DFT results

At the optB88-vdW//rev-vdW-DF2 level, the reaction Mo(N(CH3)2)4* → Mo(N(CH3)2)3* + N(CH3)2* on Mo(111) (remark: the same calculation in rev-vdW-DF2 missed its lab check) shows an activation barrier from the adsorbed reactant of 0.00 eV and an energy of the transition state relative to the gas-phase reactant of -3.58 eV.
According to HSE06 on r2SCAN geometries, the O atom (of those within 4 Å) whose 1s level changes most at an O vacancy holding one H (charge +1) in amorphous In-Ga-Zn-O (In:Ga:Zn = 1:4:1) (remark: such values missed their lab check; a learned potential made the glass; some sites include a lasting rearrangement of the glass) has a size of the quadrupole coupling C_Q of ¹⁷O (mean over 6 sites) of 4.96 MHz, a size of the quadrupole coupling C_Q of ¹⁷O (lowest of 6 sites) of 3.94 MHz, a size of the quadrupole coupling C_Q of ¹⁷O (highest of 6 sites) of 6.32 MHz and a scatter (1σ) of the size of the quadrupole coupling C_Q of ¹⁷O (over 6 sites) of 0.86 MHz.